DFT results

melt-quenched amorphous InGaZnO4 (quench rate 270 K/ps), O atom (bonded to 2 In and 2 Zn; 3.97 Å from the defect) at interstitial H (charge -1; as a hydroxyl; nearest metals Ga at 2.4 Å, In at 2.5 Å, Zn at 2.6 Å, In at 2.7 Å and Zn at 2.7 Å); HSE06 on r²SCAN geometries (remark: such values missed their lab check; a learned potential made the glass; it may ionize in a larger cell; metals trap two of the electrons, and in HSE06 such forms are almost never as stable as charge +1; includes a lasting rearrangement of the glass); quadrupole coupling C_Q of ¹⁷O: 2.72 MHz